First-principles data

Crystal; Case; Theory; Remark; Result
wz-AlN:Li,Hf with 4.17% Li and 8.33% Hf as percentages of all cation sites; cell and ions relaxed to zero stress, one Al42Hf4Li2N48 SQS cell, single ferroelectric domain; r2SCAN+rVV10; -; "frozen-ion piezoelectric constant e33 -0.47 C/m2; internal-strain contribution to the piezoelectric constant e33 2.30 C/m2; clamped-ion C33 439 GPa"
wz-AlN:Zn,Si with 12.5% Zn and 12.5% Si as percentages of all cation sites; cell and ions relaxed to zero stress, one Al36Zn6Si6N48 SQS cell, single ferroelectric domain; r2SCAN+rVV10; -; "frozen-ion piezoelectric constant e33 -0.52 C/m2; internal-strain contribution to the piezoelectric constant e33 1.79 C/m2; clamped-ion C33 486 GPa"
Al0.67Sc0.33N (wurtzite, anion-site occupancy: C 4.17%, O 4.17%); cell and ions relaxed to zero stress, one Al32Sc16C2N44O2 SQS cell, single ferroelectric domain; r2SCAN+rVV10; -; "frozen-ion piezoelectric constant e33 -0.48 C/m2; internal-strain contribution to the piezoelectric constant e33 3.09 C/m2; clamped-ion C33 360 GPa"
wurtzite GaN with Mg on 4.17% of the cation sites and Zr on 4.17% of the cation sites; stress-free, one quasi-random Ga44Mg2Zr2N48 cell, single domain; r2SCAN+rVV10; -; "frozen-ion piezoelectric constant e33 -0.87 C/m2; internal-strain contribution to the piezoelectric constant e33 1.84 C/m2; clamped-ion C33 441 GPa"
hexagonal wurtzite Al0.67Sc0.33N with a cation-site Ti fraction of 8.33% and an anion-site C fraction of 8.33%; cell and ions relaxed to zero stress, one Al28Sc16Ti4C4N44 SQS cell, single ferroelectric domain; r2SCAN+rVV10; -; "frozen-ion piezoelectric constant e33 -0.52 C/m2; internal-strain contribution to the piezoelectric constant e33 3.43 C/m2; clamped-ion C33 347 GPa"
wz-GaN:Mg,Sn with 4.17% Mg and 4.17% Sn as percentages of all cation sites; cell and ions relaxed to zero stress, one Ga44Mg2Sn2N48 SQS cell, single ferroelectric domain; r2SCAN+rVV10; -; "frozen-ion piezoelectric constant e33 -0.83 C/m2; internal-strain contribution to the piezoelectric constant e33 1.69 C/m2; clamped-ion C33 450 GPa"
wurtzite Ga0.75Sc0.25N with Gd on 12.5% of the cation sites; stress-free, one quasi-random Ga30Sc12Gd6N48 cell, single domain; r2SCAN+rVV10; -; "frozen-ion piezoelectric constant e33 -0.83 C/m2; internal-strain contribution to the piezoelectric constant e33 2.95 C/m2; clamped-ion C33 340 GPa"
polar orthorhombic (Pca21) ZrO2; (001) film at -3% biaxial strain, single domain, axis 1 the long one and 3 along the polarization as counted from fluorite; r2SCAN+rVV10; functionals disagree widely; "frozen-ion piezoelectric constant e33 0.71 C/m2; internal-strain contribution to the piezoelectric constant e33 -1.31 C/m2"
wurtzite GaN with Nd on 16.7% of the cation sites; stress-free, one quasi-random Ga40Nd8N48 cell, single domain; r2SCAN+rVV10; -; "frozen-ion piezoelectric constant e33 -0.94 C/m2; internal-strain contribution to the piezoelectric constant e33 1.96 C/m2; clamped-ion C33 381 GPa"
B-substituted wurtzite GaN (16.7% cation-site substitution); (0001) film, biaxial strain ε = +2%, one Ga40B8N48 quasirandom cell, no domain walls; r2SCAN+rVV10; -; "frozen-ion piezoelectric constant e33 -0.79 C/m2; internal-strain contribution to the piezoelectric constant e33 1.74 C/m2; clamped-ion C33 495 GPa"
polar Pca2₁ phase of Hf0.5Zr0.5O2 with 3.12 cat.% Mn and compensating vacancies on 1.56% of O sites; zero external stress, one Zr16Hf15MnO63 SQS supercell, one domain, index 1 for the long axis and 3 for the polar axis, pointing along P relative to fluorite; r2SCAN+rVV10; -; "frozen-ion piezoelectric constant e33 0.61 C/m2; internal-strain contribution to the piezoelectric constant e33 -1.96 C/m2; clamped-ion C33 430 GPa"
Gd,Ti-codoped polar orthorhombic (Pca2_1) HfO2 with Gd on 12.5% and Ti on 6.25% of the cation sites and compensating vacancies on 3.12% of the O sites; zero external stress, one Hf26Gd4Ti2O62 SQS supercell, one domain, index 1 for the long axis and 3 for the polar axis, pointing along P relative to fluorite; r2SCAN+rVV10; the polar phase is strongly distorted; "frozen-ion piezoelectric constant e33 0.44 C/m2; internal-strain contribution to the piezoelectric constant e33 -1.13 C/m2; clamped-ion C33 445 GPa"